Mn2O3 (Pmmn) / r²SCAN+U / formation energy: -1.94 eV atom⁻¹ [observed: Mn2O3 (phase not stated): formation enthalpy = -959 kJ/mol (298 K)]
Co2NaO4 (Pmmn, No. 59), double counting: following, kelvin: 600 / PBEsol+DMFT at 600 K with no U on the anions / DMFT magnetic-ion character of the band-edge states (lesser of the two edge values, 0 if there is no gap or a broad band defines it): 0.0 %
LiNiO2 (I4_1/amd, No. 141) / r²SCAN+U+rVV10 / signed distance to the hull of all other phases (positive above): 11 meV atom⁻¹
Bi4CoNiO8 (P4/n, No. 85) / DFT (r2SCAN) / net magnetic moment μ: 0.00 μ_B/atom
MnNb2TeS3 (Cc) / r²SCAN+rVV10 / computed direct band gap: 0.68 eV
CsCl-type IrGa (Pm-3m) / DFT (r2SCAN) / G-modulus: 69 GPa / elastic modulus: 190 GPa
AlLaMgO4 (I4mm, No. 107) / DFT (r2SCAN) / formation energy: -3.17 eV atom⁻¹
Li9Si2B2 (P-3m1) / DFT-PBE / V/N: 13.4 Å^3/atom
AgAs2Li5 (R3m, No. 160) / r²SCAN+rVV10 / V/N: 14.8 Å^3/atom
AcNaO4Tc (Aem2, No. 39) / DFT (r2SCAN) / V/N: 13.9 Å^3/atom
Cl2O (I4_1/amd, No. 141) / DFT (r2SCAN) / computed direct band gap: 1.46 eV
F6Fe2Na (P1, No. 1) / r²SCAN+U / crystallographic density D_x: 3.25 g/cm^3 / signed distance to the hull of all other phases (positive above): 53 meV atom⁻¹
O3Yb2 (P-3m1, No. 164) / r²SCAN+D4 / crystallographic density D_x: 10.32 g/cm^3 [observed: O3Yb2 (Ia-3): density = 9170 kg/m³]
hexagonal MnFeP (P-62m), transition: Curie / PBE force theorem, Monte Carlo / T_C (magnetic force theorem): 916 K
BrDy2IO2 (P4mm, No. 99) / rev-vdW-DF2 (remark: 4f moments left out) / net magnetic moment μ: 0.00 μ_B/atom
AcAu2 (C2/m, No. 12), spin polarisation off / DFT (r2SCAN) / formation energy: -0.88 eV atom⁻¹
B2O3 (Cc) / hybrid DFT (HSE06) / formation energy: -2.46 eV atom⁻¹ [observed: B2O3 (hexagonal, P3121): formation enthalpy = -1272.8 kJ/mol (298 K)]
LiYF4 (I41/a) / a learned potential / energy difference E(lowest other structure found) − E(crystal) with both relaxed by an ML potential instead of DFT: 18 meV atom⁻¹
CoMn2F6 (C2/c) / r²SCAN+U / crystallographic density D_x: 4.40 g/cm^3 / signed distance to the hull of all other phases (positive above): 30 meV atom⁻¹
Ce2CoIn8 (P4/mmm, No. 123) / DFT-PBE / bulk modulus B: 60 GPa
H2N3Nb4 (P-3m1, No. 164) / DFT (r2SCAN) / V/N: 9.7 Å^3/atom
O4S4Si2Zr5 (I4/mmm, No. 139) / DFT-PBE / crystallographic density D_x: 5.31 g/cm^3 / signed distance to the hull of all other phases (positive above): 36 meV atom⁻¹ / E_coh: 6.47 eV atom⁻¹ / electronic density of states at the Fermi level N(E_F): 0.08 per eV per atom
Hf2IrMn (Cmcm, No. 63) / DFT (r2SCAN) / net magnetic moment μ: 0.00 μ_B/atom
AuBrI (P-1, No. 2) / optB86b-vdW / formation energy: -0.05 eV atom⁻¹